Calculations on InN (F-43m) (-3% biaxial strain in the (110) plane) with GFN1-xTB (tight binding) yield a lowest optical phonon at the zone centre (negative if imaginary) of 434.4 cm⁻¹.
With PBEsol, we obtain for hexagonal ZnAlB4 (#191) a lowest optical phonon at the zone centre (negative if imaginary) of 37.47 cm⁻¹.
Calculations on trigonal NaIrTe2 (#164) with PBEsol yield a lowest optical phonon at the zone centre (negative if imaginary) of 110.5 cm⁻¹.
Calculations on tetragonal BaAuZn2Si (#107) with vdW-DF3-opt2 yield a lowest optical phonon at the zone centre (negative if imaginary) of 78.98 cm⁻¹.
Calculations on tetragonal TiVSi (#129) with LDA yield a lowest optical phonon at the zone centre (negative if imaginary) of 165.6 cm⁻¹.
Calculations on Pt2Mo-type MoNi2 (-4.5% biaxial strain in (001), no Poisson relaxation) with r2SCAN yield a lowest optical phonon at the zone centre (negative if imaginary) of 189.4 cm⁻¹.
With LDA, we obtain for tetragonal AgGa2SbTe2 (#119) a lowest optical phonon at the zone centre (negative if imaginary) of 34.96 cm⁻¹.
Calculations on anti-CdI2-type Ti2O (uniaxial strain ∥ [1-100]: -2%) with LDA yield a lowest optical phonon at the zone centre (negative if imaginary) of 161.6 cm⁻¹.
With PBEsol, we obtain for trigonal InSnSb (#156) (uniaxial strain ∥ [0001]: +0.75%) a lowest optical phonon at the zone centre (negative if imaginary) of 84.45 cm⁻¹.
Calculations on VW (Fd-3m) (on the lattice of TaW) with LDA yield a lowest optical phonon at the zone centre (negative if imaginary) of 147.6 cm⁻¹.
Calculations on trigonal Al3P2As (#156) with PBEsol yield a lowest optical phonon at the zone centre (negative if imaginary) of 75.22 cm⁻¹, a mean electronic relative permittivity of 8.675, a long-wavelength refractive index (mean over directions) of 2.945 and a birefringence (extraordinary less ordinary index) of -0.003.
With MACE-MPA-0 (machine-learned potential), we obtain for trigonal ZrTiNbN3 (#156) a lowest optical phonon at the zone centre (negative if imaginary) of 101.5 cm⁻¹.
With Stillinger-Weber (force field), we obtain for trigonal CdZnSeTe (#156) (-4.5% biaxial strain in (0001), no Poisson relaxation) a lowest optical phonon at the zone centre (negative if imaginary) of 42.68 cm⁻¹.
With PBEsol, we obtain for tetragonal Ba5Bi2OSe (#123) a lowest optical phonon at the zone centre (negative if imaginary) of -86.70 cm⁻¹.
Calculations on Y2Ga (I4/mmm) with optPBE-vdW yield a lowest optical phonon at the zone centre (negative if imaginary) of 97.03 cm⁻¹.
Calculations on trigonal CsMgSbBr6 (#149) (pressurized to 6 GPa) with BEEF-vdW yield a lowest optical phonon at the zone centre (negative if imaginary) of -44.62 cm⁻¹.